DFT results

* La3Au2Ag3 (P-62m, hexagonal): DFT-PBEsol density of electronic states g(E) within roughly 0.2 eV on either side of the Fermi level 0.770 states/eV per atom, Voigt–Reuss–Hill shear modulus 24.28 GPa, E_VRH 65.60 GPa, stiffness matrix element C11 102.8 GPa, stiffness matrix element C12 51.81 GPa, stiffness matrix element C13 63.20 GPa
* Ca2NiCu(11-20) surface (R3m, rhombohedral), slab thickness = 8.1 Å: DFT (LDA) density of electronic states g(E) within roughly 0.2 eV on either side of the Fermi level 0.729 states/eV per atom
* CeCu2Si2, (100)-oriented film, around 8 angstroms thick, outermost cerium swapped out for lanthanum: DFT-HSE06 density of electronic states g(E) within roughly 0.2 eV on either side of the Fermi level 0.419 states/eV per atom
* BaAuAl2Ge(100) surface (I4mm, tetragonal), slab thickness = 11.1 Å: DFT-HSE06 density of electronic states g(E) within roughly 0.2 eV on either side of the Fermi level 0.326 states/eV per atom
* TaAlB(001) surface (Cmcm, orthorhombic), slab thickness = 7.7 Å: DFT-r2SCAN density of electronic states g(E) within roughly 0.2 eV on either side of the Fermi level 0.319 states/eV per atom
* TiV2, (110)-oriented film, around 9 angstroms thick, outermost titanium swapped out for scandium: DFT-PBEsol density of electronic states g(E) within roughly 0.2 eV on either side of the Fermi level 1.581 states/eV per atom
* CaNi2Cu4 (I4/mmm), (101) surface, 3.8 Å film: DFT-HSE06 (remark: doubtful) density of electronic states g(E) within roughly 0.2 eV on either side of the Fermi level 0.281 states/eV per atom
* Zr3Fe2Rh, (110)-oriented film, slab thickness ca. 9 Å, Miller indices {110} in the underlying cubic lattice, Ru substitution at the outermost Fe positions: DFT-HSE06 density of electronic states g(E) within roughly 0.2 eV on either side of the Fermi level 0.442 states/eV per atom
* Pd2Ni2Zn3 (R-3m), (10-11) surface, 7.0 Å film: DFT-HSE06 density of electronic states g(E) within roughly 0.2 eV on either side of the Fermi level 0.342 states/eV per atom
* Nb2W3Mo6(100) surface (C2/m, monoclinic), slab thickness = 14.2 Å: rMS-RPBEl density of electronic states g(E) within roughly 0.2 eV on either side of the Fermi level 0.635 states/eV per atom
* BaNiRuGe2(100) surface (I-4m2, tetragonal), slab thickness = 6.1 Å: DFT-HSE06 density of electronic states g(E) within roughly 0.2 eV on either side of the Fermi level 0.271 states/eV per atom
* Ca2RhGeSn(010) surface (C2/m, monoclinic), slab thickness = 6.6 Å: r2SCAN+D3(BJ) density of electronic states g(E) within roughly 0.2 eV on either side of the Fermi level 0.579 states/eV per atom
* TaMo5 (P-3m1, trigonal): r2SCAN+D3(BJ)-ATM+SOC density of electronic states g(E) within roughly 0.2 eV on either side of the Fermi level 0.497 states/eV per atom
* TlFeS2 (C2/m): DFT (LDA) (remark: not the ground state; doubtful) density of electronic states g(E) within roughly 0.2 eV on either side of the Fermi level 0.610 states/eV per atom
* Au3Ag2In(100) surface (Pmmn, orthorhombic), slab thickness = 9.6 Å: DFT-r2SCAN density of electronic states g(E) within roughly 0.2 eV on either side of the Fermi level 0.314 states/eV per atom
* Fe5Si (P4/mmm), (101) surface, 10.6 Å film: HSEsol density of electronic states g(E) within roughly 0.2 eV on either side of the Fermi level 0.291 states/eV per atom, spin polarisation of the electronic states near the Fermi level -31.01 %, maximum atom-resolved spin moment 3.205 μ_B